optB86b-vdW predicts that CsHClF(010) in #46 (10.3 Å thick film) (remark: doubtful: it includes the strain energy of another functional's geometry) has a surface energy per unit area of 0.23 J/m2.
DFT-LDA gives C49 zirconium disilicide(110) (3.6 Å thick film) (remark: doubtful: it includes the strain energy of another functional's geometry) a surface energy per unit area of 2.19 J/m2.
GGA-PBEsol predicts that WNbO$_4$(010) in #65 (10.6 Å thick film) has a surface energy per unit area of 1.32 J/m2.
PBEsol+D3 gives ordered Zn$_{0.5}$Hg$_{0.5}$Se$_{0.5}$Te$_{0.5}$(11$\bar{2}$0) in #160 (6.4 Å thick film) (remark: doubtful: it includes the strain energy of another functional's geometry) a surface energy per unit area of 0.40 J/m2.
PET-OMat-S (machine-learned potential) predicts that beta-yttrium disilicate(110) in #12 (10.7 Å thick film) has a surface energy per unit area of 0.92 J/m2.
r²SCAN gives orthorhombic palladium monogermanide(010) (5.3 Å thick film) a surface energy per unit area of 1.16 J/m2.
PBE+D3 gives lanthanum dodecaboride(001) in #225 (11.4 Å thick film) a surface energy per unit area of 3.62 J/m2.
PBE+D3(BJ) predicts that zinc-blende aluminum arsenide(110) in #216 (8.1 Å thick film) has a surface energy per unit area of 0.95 J/m2.
GGA-PBEsol gives the (010) surface of Cu2NiSn in P21/m (6.4 Å film) a surface energy per unit area of 1.25 J/m2.
GGA-PBEsol gives Ni$_3$Al$_4$(001) in #12 (4.6 Å thick film) (remark: doubtful: it includes the strain energy of another functional's geometry) a surface energy per unit area of 1.44 J/m2.
DFT-LDA predicts that ordered Mg$_{0.5}$Zn$_{0.5}$O(11$\bar{2}$0) in #166 (6.1 Å thick film) (remark: doubtful: it includes the strain energy of another functional's geometry) has a surface energy per unit area of 2.25 J/m2.
MACE-MPA-0 (machine-learned potential) gives Pb$_2$SnSe$_2$Te(110) in #139 (9.2 Å thick film) a surface energy per unit area of 0.21 J/m2.